| Crystal | Symmetry | Functional | Remark | Alloy formation enthalpy from the I4/mmm parent compounds In3Ga and Mg3Ga [meV atom⁻¹] |
|---|---|---|---|---|
| MgIn2Ga | No. 22 | r2SCAN+D3(BJ) | doubtful: it includes the strain energy of another functional's geometry | -52.12 |
| ordered MgIn0.5Ga0.5 | No. 22 | r2SCAN+D3(BJ) | doubtful: it includes the strain energy of another functional's geometry | -72.21 |